First-principles data

Crystal & Case & Functional & Remark & Result \\
\hline
amorphous InZnO_x (In/Zn = 1/1) & O atom (bonded to 3 In and 1 Zn; 2.87 Å from the defect) at an O vacancy with one H 4.1 Å away (charge -1; as H on metal; the missing O was bonded to 2 In and 2 Zn; the metals nearest to the vacant site are Zn at 1.6 Å, In at 1.8 Å, In at 2.5 Å, In at 3.1 Å and Zn at 3.3 Å) & r²SCAN & such values missed their lab check; a learned potential made the glass; metals trap two of the electrons, and in HSE06 such forms are almost never as stable as charge +1 & quadrupole coupling C_Q of ¹⁷O -1.80 MHz; field-gradient asymmetry η 0.45 \\
am-In$_2$O$_3$ & O atom (neighbours In at 2.12 Å (which has 5 O), In at 2.13 Å (5 O), In at 2.16 Å (4 O); 2.64 Å from the defect) at interstitial H (charge -1; as H on metal; nearest metals In at 1.9 Å, In at 2.0 Å, In at 2.8 Å, In at 3.0 Å and In at 3.3 Å) & HSE06 on r2SCAN geometries & such values missed their lab check; a learned potential made the glass; usually not the lowest form at this charge & quadrupole coupling C_Q of ¹⁷O 4.69 MHz; field-gradient asymmetry η 0.77 \\
amorphous In-Ga-Zn oxide (In:Ga:Zn = 1:3:6) & O atom (bonded to 3 Zn; 2.77 Å from the defect) at an O vacancy holding one H (charge -1; as H on metal; the missing O was bonded to 4 Zn; nearest metals Zn at 1.6 Å, Zn at 1.8 Å, Zn at 1.8 Å, Zn at 2.3 Å and Zn at 3.1 Å) & LAK on r2SCAN geometries & such values missed their lab check; a learned potential made the glass; metals trap two of the electrons, and in HSE06 such forms are almost never as stable as charge +1 & quadrupole coupling C_Q of ¹⁷O 2.53 MHz \\
amorphous InGaO_x (In/Ga = 1/2) & O atom (bonded to 1 In and 2 Ga; 3.98 Å from the defect) at an O vacancy holding two H (charge 0; as two H on metals; the missing O was bonded to 2 In and 1 Ga; nearest metals Ga at 1.9 Å, Ga at 2.7 Å, In at 2.9 Å, Ga at 3.2 Å and In at 3.3 Å) & HSE06 on r2SCAN geometries & such values missed their lab check; a learned potential made the glass & quadrupole coupling C_Q of ¹⁷O 6.13 MHz \\
amorphous InZnO_x (In/Zn = 2/1) & O atom (bonded to 3 In; 2.58 Å from the defect) at an O vacancy with one H 3.1 Å away (charge -1; as H on metal; the missing O was bonded to 3 In; the metals nearest to the vacant site are In at 1.5 Å, In at 2.1 Å, In at 2.4 Å, Zn at 2.4 Å and In at 3.6 Å) & LAK on r2SCAN geometries & such values missed their lab check; a learned potential made the glass; it may ionize in a larger cell; metals trap two of the electrons, and in HSE06 such forms are almost never as stable as charge +1; includes a lasting rearrangement of the glass & quadrupole coupling C_Q of ¹⁷O 4.20 MHz \\
In-Ga-Zn oxide (amorphous, 1:2:1 metal atomic ratio) & O atom (bonded to 2 Ga and 1 Zn at 1.81 to 1.95 Å), pristine, quenched model 6 & r²SCAN & such values missed their lab check; a learned potential made the glass & quadrupole coupling C_Q of ¹⁷O 4.85 MHz; field-gradient asymmetry η 0.11 \\
amorphous GaZnO_x (Ga/Zn = 2/1) & O atom (bonded to 3 Ga; 3.32 Å from the defect) at an O vacancy (charge +2; the missing O was bonded to 2 Ga and 2 Zn; nearest metals Ga at 2.2 Å, Zn at 2.4 Å, Ga at 2.4 Å, Zn at 2.7 Å and Zn at 2.8 Å) & HSE06 on r2SCAN geometries & such values missed their lab check; a learned potential made the glass & quadrupole coupling C_Q of ¹⁷O 5.56 MHz \\
In-Ga-Zn oxide (amorphous, 1:4:1 metal atomic ratio) & O atom (bonded to 1 In, 1 Ga and 1 Zn; 2.57 Å from the defect) at interstitial H (charge -1; as a hydroxyl; nearest metals Ga at 2.5 Å, Ga at 2.6 Å, In at 2.8 Å, Ga at 2.8 Å and Ga at 3.6 Å) & HSE06 on r2SCAN geometries & such values missed their lab check; a learned potential made the glass; metals trap two of the electrons, and in HSE06 such forms are almost never as stable as charge +1 & quadrupole coupling C_Q of ¹⁷O 5.49 MHz \\
In-Ga-Zn oxide (amorphous, 2:3:1 metal atomic ratio) & O atom (bonded to 2 Ga and 1 Zn at 1.83 to 1.91 Å), pristine, quenched model 6 & r²SCAN & such values missed their lab check; a learned potential made the glass & quadrupole coupling C_Q of ¹⁷O 5.84 MHz; field-gradient asymmetry η 0.57 \\
amorphous GaZnO_x (Ga/Zn = 1/2) & O atom (bonded to 2 Ga and 1 Zn; 3.36 Å from the defect) at an O vacancy (charge 0; the missing O was bonded to 1 Ga and 3 Zn; nearest metals Ga at 1.4 Å, Zn at 2.0 Å, Zn at 2.4 Å, Zn at 2.5 Å and Ga at 3.4 Å) & LAK on r2SCAN geometries & such values missed their lab check; a learned potential made the glass; includes a lasting rearrangement of the glass & quadrupole coupling C_Q of ¹⁷O 4.20 MHz \\
amorphous In-Ga oxide (In:Ga = 2:1) & O atom (bonded to 3 In; 2.79 Å from the defect) at interstitial H (charge +1; as a hydroxyl; nearest metals In at 2.6 Å, In at 2.8 Å, In at 2.8 Å, Ga at 3.3 Å and In at 3.6 Å) & r²SCAN & such values missed their lab check; a learned potential made the glass & quadrupole coupling C_Q of ¹⁷O 4.66 MHz; field-gradient asymmetry η 0.61 \\
amorphous InGaO_x (In/Ga = 1/5) & O atom (bonded to 3 Ga; 2.64 Å from the defect) at an O vacancy (charge +2; the missing O was bonded to 4 Ga; nearest metals Ga at 2.1 Å, Ga at 2.3 Å, Ga at 2.4 Å, Ga at 2.7 Å and Ga at 3.1 Å) & HSE06 on r2SCAN geometries & such values missed their lab check; a learned potential made the glass; includes a lasting rearrangement of the glass & quadrupole coupling C_Q of ¹⁷O 6.74 MHz \\
amorphous InGaO_x (In/Ga = 3/1) & O atom (bonded to 2 In and 1 Ga; 2.73 Å from the defect) at two interstitial H from a split H2 (charge 0; as one H on metal and a hydroxyl; the metals nearest to either H are In at 1.9 Å, In at 2.4 Å, Ga at 2.4 Å, In at 2.5 Å and In at 2.9 Å) & LAK on r2SCAN geometries & such values missed their lab check; a learned potential made the glass & quadrupole coupling C_Q of ¹⁷O 4.37 MHz \\
a-InGaZnO$_4$ obtained at a quenching rate of 3 K ps⁻¹ & O atom (bonded to 1 In, 1 Ga and 2 Zn; 2.54 Å from the defect) at an O vacancy (charge +2; the missing O was bonded to 2 Ga and 2 Zn; nearest metals Ga at 2.1 Å, Zn at 2.2 Å, Zn at 2.3 Å, Ga at 2.4 Å and In at 3.4 Å) & LAK on r2SCAN geometries & such values missed their lab check; a learned potential made the glass & quadrupole coupling C_Q of ¹⁷O 0.79 MHz \\
amorphous In-Ga-Zn oxide (In:Ga:Zn = 3:2:1) & O atom (bonded to 3 In and 1 Zn at 2.07 to 2.20 Å), defect-free, quenched sample 6 & HSE06 on r2SCAN geometries & such values missed their lab check; a learned potential made the glass & quadrupole coupling C_Q of ¹⁷O 2.21 MHz \\
amorphous InZnO_x (In/Zn = 1/2) & O atom (bonded to 2 In and 2 Zn; 3.67 Å from the defect) at an O vacancy (charge +2; the missing O was bonded to 2 In and 2 Zn; nearest metals Zn at 2.2 Å, In at 2.5 Å, Zn at 2.6 Å, In at 2.6 Å and Zn at 3.3 Å) & HSE06 on r2SCAN geometries & such values missed their lab check; a learned potential made the glass & quadrupole coupling C_Q of ¹⁷O -2.47 MHz \\